First-principles data

According to PBEsol ΔSCF on r2SCAN geometries, a Hf atom (bonded to 5 O at 1.95 to 2.41 Å and 1 N at 2.19 Å; 3.2 Å from the defect's centre; 2.3 Å into the monoclinic HfO2(010) from the electrode's outer plane) at an O vacancy (4.2 Å into the monoclinic HfO2(010) from the electrode's outer plane) in a stack of (010)-oriented monoclinic HfO$_2$ between two (001)-oriented TiN electrodes (remark: atoms' shifts narrowly missed their lab check; one small model of the interface; the stack has a lower, rebuilt form; atoms move off their sites; a final state screened by an electron from the metal, up to 1 eV under the poorly screened one; the oxide's binding energies are probably too high) has a Hf 4f chemical shift with respect to HfF$_4$ vapour (solid's binding energy from the Fermi level, vapour's from the vacuum level) of -8.75 eV.